Simulation summary

When BaPbLu<sub>4</sub>O<sub>8</sub> (space group Amm2) (+3% biaxial strain in the (001) plane) is calculated with r²SCAN, the average electronic part of the relative permittivity is 4.511 and the orientationally averaged refractive index in the long-wavelength limit is 2.124.

We ran MACE-MPA-0 (machine-learned potential) on Ti<sub>4</sub>Fe (space group I4/m) and found that its Voigt–Reuss–Hill shear modulus is 35.67 GPa, its isotropic Young's modulus in the Voigt–Reuss–Hill (VRH) scheme is 98.17 GPa, its C<sub>11</sub> is 200.6 GPa, its C<sub>12</sub> is 105.2 GPa, its C<sub>13</sub> is 93.21 GPa and its C<sub>33</sub> is 204.8 GPa.

When Hg<sub>3</sub>S<sub>2</sub>Te (space group I-4m2) is calculated with PBEsol, the mean atomic volume is 28.4 A^3/atom.

We ran PBEsol on YCuSe<sub>2</sub> (space group C2/m) and found that its bulk modulus is 58 GPa.

When ordered Sc<sub>0.25</sub>Al<sub>0.75</sub>N (space group R3m) (+0.75% biaxial strain in the (0001) plane) is calculated with r²SCAN (remark: without LO-TO splitting), the highest optical phonon frequency at Γ is 825 cm⁻¹.

We ran PBEsol on Sr<sub>2</sub>SbSnAs (space group P2<sub>1</sub>/m) and found that its bulk modulus is 32 GPa.

When HfZrTi2Ta4Ge4 (space group Amm2) is calculated with optB86b-vdW, the density of states within about 0.4 eV of the Fermi energy is 0.573 states/eV per atom.

We ran r²SCAN on TiRh<sub>2</sub>Sn (space group I4/mmm) and found that its C<sub>13</sub> is 162.4 GPa, its C<sub>33</sub> is 304.2 GPa, its C<sub>44</sub> is 82.07 GPa, its intraband plasma frequency ω<sub>p</sub> (isotropic average) is 2.570 eV, its in-plane Drude plasma frequency is 1.749 eV and its Drude plasma energy ħω_p along the c axis is 3.701 eV.